1. C5Hf2Ta3 in No. 166: PBE energy of formation -0.81 eV/atom
2. Co3Cu3Sn2 in No. 160: MACE-MPA-0 (machine-learned potential) energy of formation 0.20 eV/atom
3. CoLaSb in No. 194: PBE energy of formation -0.63 eV/atom
4. 2H-AlAuO2 in No. 194: PBEsol+D3(BJ) (remark: doubtful: it includes the strain energy of another functional's geometry) energy of formation -1.92 eV/atom
5. PdPtNi2 in P4mm: MACE-MPA-0 (machine-learned potential) energy of formation -0.02 eV/atom
6. MoSe4W in No. 187: PBE (remark: doubtful: it includes the strain energy of another functional's geometry) energy of formation -0.59 eV/atom
7. MoS2Se2Ta in No. 187: SevenNet-0 (machine-learned potential) (remark: doubtful: it includes the strain energy of another functional's geometry) energy of formation -0.89 eV/atom
8. Hg4CBr4 in I4/mmm: LDA (remark: doubtful: it includes the strain energy of another functional's geometry) energy of formation 0.16 eV/atom